Task: estimate the DD-PBE0 on HSE06 geometries result for a S substitutional on C adjacent to a vanadium substitutional on Si in 4H-SiC (4H polytype, charge 0, spin 3/2, on the quasi-cubic site of C and the quasi-cubic site of Si, about Cs symmetry, nucleus: Si with 4 C at 1.82 to 1.91 Å, 3.14 Å from the atom with the most spin, mean of 2 alike) (remark: the isotropic part lacks core polarization).
Answer: isotropic ²⁹Si hyperfine coupling a -27.2 MHz and axial ²⁹Si hyperfine coupling b (A∥ = a + 2b) -0.73 MHz